Calculated properties

We ran DD-RSH-CAM on Ru on Ga's site in zinc-blende GaP in F-43m and found that its distance from the Ru atom to its nearest neighbour, P (charge -2) is 2.24 Å and its displacement of the Ru atom from the lattice site (charge -2) is 0.20 Å.